Calculations on the (001) surface of CuSeO4 in P21/m (ending in O (out of SeO) over Se (out of SeO) and 2 O) with r2SCAN yield a calculated surface gap of 1.18 eV.
Calculations on the (010) surface plane of ZrF₄ (zirconium fluoride) in P2₁/c (terminated by 2 F over ZrF, from the bulk band edges) with r2SCAN yield an ionisation energy of 11.24 eV.
With r²SCAN+U, we obtain for the (110) surface plane of Sr₃Fe₂WO₉ (strontium iron tungsten oxide) in C2/m (terminated by half a layer of Fe over O (out of SrO₃), half a layer of Fe, SrO₂ (out of SrO₃), half a layer of Fe and SrO) an E_surf of 1.25 J/m^2.
With r2SCAN, we obtain for a random alloy of Ca₀.₇₅Ba₀.₂₅MoO₄ in I4₁/a a formation energy per atom of -2.74 eV per atom.